- MnGa2O2F4 [P42/mnm]: r2SCAN meta-GGA formation energy from the elements -2.50 eV per atom
- MgAlCrO4 [Imma]: r²SCAN+U magnetic moment per atom 0.00 μB/atom